DFT results

- WSc (P4/nmm), in the unit cell of TiW: HSE12s DOS within ~0.2 eV of EF 0.671 states/eV per atom, mean Fermi velocity ⟨vF⟩ 3.834 10⁵ m/s
- Cd2Hg2S3Se (Amm2): Stillinger-Weber (force field) (remark: without LO-TO splitting) highest Γ-point phonon frequency 361 cm⁻¹
- B5Bi2As2Sb (R3m), (0001) in-plane biaxial strain of +2%: B1WC calculated direct gap Eg,dir 0.996 eV
- Co3PtSr2 (R-3m): PBEsol V/N 17 Å³ per atom
- TiNiGa (P-62m), -1% biaxial strain in the (10-10) plane: HSE06 DOS within ~0.2 eV of EF 0.373 states/eV per atom, elastic strain energy 2.266 meV per atom, ⟨σ∥⟩ (tension positive) -2.690 GPa
- RuW2N (P-6m2): HSE06 softest optical mode frequency at q = 0 (negative if unstable) 103.4 cm⁻¹
- Au2RbK (P4/mmm): PET-OMAD-S (machine-learned potential) (remark: without LO-TO splitting) highest Γ-point phonon frequency 131 cm⁻¹
- CASN (P2_1): r2SCAN hole effective mass (harmonic mean over directions) 1.713 m_e